DFT results

formula & system & method & remark & result \\
\hline
bare (0001) surface of α-Al$_{2}$O$_{3}$ & Cl atom (bonded to Al of the surface) of intact adsorbed SiH3Cl, adsorbed at a surface density of 0.73 × 10¹⁴ per cm² & r²SCAN+rVV10 & partly dissociated, with a bond stretched by over 18%; at best metastable, as a reacted form is lower; a bond of the surface opens & adsorbate–surface Cl–Al bond length 2.20 Å; height above the topmost non-hydrogen atom of the adsorbate-free surface 2.5 Å \\
fluorine-passivated Si(111) surface with one F per outermost Si atom & Cl atom (in C2H6AlCl; bonded to Al, and to Si of the surface) of reacted AlMe2Cl (turned into C2H6AlClF (with F from the slab, on Si)), adsorbed at a surface density of 0.87 × 10¹⁴ per cm² & r²SCAN+rVV10 & an idealized termination; other products may be lower & d_Cl-Al 2.54 Å; adsorbate–surface Cl–Si bond length 2.14 Å; height above the topmost non-hydrogen atom of the adsorbate-free surface 0.4 Å \\